Q: What does r²SCAN give for Ga2Al2As3Bi (Fmm2)?
A: The computed lowest direct band-gap energy E$_{dir}$ is 0.759 eV.

Q: What does HSE06 give for InGa4Al3As8 (R3m)?
A: The computed lowest direct band-gap energy E$_{dir}$ is 1.195 eV and the orientationally averaged effective hole mass (harmonic average) is 0.252 m_0.